According to VASP (mBJ), In2AsP at −1% strain has a log10 of the direct electron Auger coefficient Cn of -30.48 cm⁶/s, a log10 of the direct hole Auger coefficient Cp of -28.98 cm⁶/s and a height of the lowest X or L valley of 0.804 eV.
According to VASP (HSE06, coarse mesh), InSb at −1.5% strain has a log10 of the direct electron Auger coefficient Cn of -26.29 cm⁶/s, a log10 of the direct hole Auger coefficient Cp of -26.08 cm⁶/s and a height of the lowest X or L valley of 0.627 eV.
At the golden rule with model ε(q) on k·p from HSE with spin-orbit coupling, exact exchange interpolated by composition level, GaIn3Sb4 under −2% strain shows a log10 of the direct electron Auger coefficient Cn of -26.75 cm⁶/s and a log10 of the direct hole Auger coefficient Cp of -26.20 cm⁶/s.
According to golden rule with model ε(q) on k·p from HSE with spin-orbit coupling, exact exchange interpolated by composition, GaIn3As3Sb at −1.2% strain has a log10 of the direct electron Auger coefficient Cn of -26.36 cm⁶/s and a log10 of the direct hole Auger coefficient Cp of -26.26 cm⁶/s.
At the golden rule with model ε(q) on k·p from HSE with spin-orbit coupling, exact exchange interpolated by composition level, GaSb under −1.2% strain shows a log10 of the direct electron Auger coefficient Cn of -32.21 cm⁶/s.
At the golden rule with model ε(q) on k·p from HSE with spin-orbit coupling, exact exchange interpolated by composition level, GaInAsSb under −2% strain shows a log10 of the direct electron Auger coefficient Cn of -25.65 cm⁶/s and a log10 of the direct hole Auger coefficient Cp of -27.32 cm⁶/s.
According to VASP (HSE06, coarse mesh), AlIn3Sb4 under +0.7% strain has a log10 of the direct electron Auger coefficient Cn of -29.11 cm⁶/s, a log10 of the direct hole Auger coefficient Cp of -29.46 cm⁶/s and a height of the lowest X or L valley of 0.397 eV.
According to golden rule with model ε(q) on k·p from HSE with spin-orbit coupling, exact exchange interpolated by composition, Ga3InAs4 under −1.2% strain has a log10 of the direct electron Auger coefficient Cn of -29.14 cm⁶/s and a log10 of the direct hole Auger coefficient Cp of -28.89 cm⁶/s.
At the golden rule with model ε(q) on k·p from HSE with spin-orbit coupling, exact exchange interpolated by composition level, the system Ga2AsSb shows a log10 of the direct electron Auger coefficient Cn of -31.12 cm⁶/s and a log10 of the direct hole Auger coefficient Cp of -28.12 cm⁶/s.
According to golden rule with model ε(q) on k·p from HSE with spin-orbit coupling, exact exchange interpolated by composition, GaIn3As4 under −2% strain has a log10 of the direct electron Auger coefficient Cn of -28.48 cm⁶/s.
According to VASP (mBJ), In4As3Sb at −2% strain has a log10 of the direct electron Auger coefficient Cn of -25.78 cm⁶/s, a log10 of the direct hole Auger coefficient Cp of -25.91 cm⁶/s and a height of the lowest X or L valley of 0.783 eV.
At the VASP (mBJ) level, the system InAs shows a log10 of the direct electron Auger coefficient Cn of -27.39 cm⁶/s, a log10 of the direct hole Auger coefficient Cp of -27.68 cm⁶/s and a height of the lowest X or L valley of 1.02 eV.
According to VASP (HSE06, coarse mesh), Ga3InAs3Sb under +1.7% strain has a log10 of the direct electron Auger coefficient Cn of -26.88 cm⁶/s, a log10 of the direct hole Auger coefficient Cp of -26.73 cm⁶/s and a height of the lowest X or L valley of 0.475 eV.
According to VASP (HSE06, coarse mesh), Ga3InSb4 under −2% strain has a log10 of the direct electron Auger coefficient Cn of -28.95 cm⁶/s, a log10 of the direct hole Auger coefficient Cp of -27.16 cm⁶/s and a height of the lowest X or L valley of 0.239 eV.
According to VASP (HSE06, coarse mesh), GaInSb2 under −0.3% strain has a log10 of the direct electron Auger coefficient Cn of -26.44 cm⁶/s, a log10 of the direct hole Auger coefficient Cp of -26.19 cm⁶/s and a height of the lowest X or L valley of 0.312 eV.